Calculated properties

r2SCAN with HSE06 band edges predicts that a native Zn interstitial in MgZn<sub>3</sub>S<sub>4</sub> [No. 121] has a number of unpaired electrons per defect of charge +2 of 0.00, a number of unpaired electrons per defect of charge +1 of 1 and a number of unpaired electrons per defect of charge 0 of 0.00.